Computed values

Ag deposited on Pd(100) at 285 K and 0.5 ML/s
functional: DFT-PBE
descent barrier: 0.468 eV

Cu on Pd(100) at −2% strain, at 485 K and 10 ML/s
functional: VASP (PBE)
descent barrier: 0.490 eV
log10 of the islands per cm²: 12.57
seed left bare at 1 ML: 1.05 %
atoms swapped into the seed: 0.1 %